| formula | case | functional | remark | lowest eigenvalue of the saddle-point elastic dipole tensor relative to the orientation-averaged ground state (positive for lattice expansion) [eV] | intermediate principal value of the saddle-point elastic dipole tensor relative to the orientation-averaged ground state (positive = expansive) [eV] | max. principal value of the migration dipole tensor, transition state minus orientational average of the ground state (> 0 for expansion) [eV] |
|---|---|---|---|---|---|---|
| cubic Y2O3 | diffusion of O-site F via O vacancies, path: the lowest for long-range travel, charge +1 | GGA-PBEsol | a rival form or path lies close; not checked against measurements | -6.1 | -0.2 | 4.5 |